First-principles data

BiLaF<sub>6</sub> (Amm2) by r2SCAN shifted to the HSE06 gap+SOC -> direct absorption edge (α = 1 μm⁻¹) 5.62 eV, calculated offset of the absorption onset above the band gap 0.05 eV, direct absorption edge (α = 10 μm⁻¹) 5.84 eV, linear absorption coefficient (direct transitions, 589 nm) 0.00 per μm, limiting efficiency of a 0.5-micrometre-thick solar cell based on the direct absorption spectrum 0.0 %
Ca2MgNi4As3 (P-4m2) by r²SCAN -> bulk modulus K 102 GPa
InGeTe<sub>3</sub> (P-31m) by HSE06 -> calculated E<sub>g</sub> (direct) 1.30 eV, calculated band gap including spin-orbit coupling 0.77 eV, calculated E<sub>g</sub>^dir (with SOC) 1.00 eV
C<sub>5</sub>H<sub>5</sub>F<sub>3</sub>N<sub>2</sub>O<sub>3</sub> (P2<sub>1</sub>/c) by r2SCAN+rVV10 -> energy above the convex hull 155 meV atom⁻¹, E<sub>coh</sub> per atom 4.81 eV per atom, theoretical density 1.92 g cm⁻³